transition-state theory on optB88-vdW//r²SCAN+rVV10 run on amorphous SiO2 with 4.1 OH per nm², bis(ethylcyclopentadienyl)ruthenium adsorbed on a full inhibitor layer of acetic acid (bound by AcOH + OH* → C2H3O2* + H2O; 3.4 per nm²), less one molecule per cell,, 1.45 nm² cell, gas at 10 Pa (remark: not checked against measurements; one patch of a glass that a learned potential made; the slab has a lower form; with estimated vibrations) finished: log10 of the equilibrium fractional coverage by the intact molecule at 250 °C, ignoring reactions = -5.3